Calculations on cubic ZnPtMnCr [F-43m] with r2SCAN yield an ε″ (interband, 0.5 eV) of 38, an ε″ (interband, 0.75 eV) of 22, an ε″ (interband, 1 eV) of 20, an ε″ (interband, 1.25 eV) of 16, an ε″ (interband, 1.5 eV) of 15 and an ε″ (interband, 2 eV) of 15. Calculations on orthorhombic RuMgSb [Pnma] with r2SCAN yield a ⟨ε$_{2}$^inter⟩ (800–2500 nm) of 21.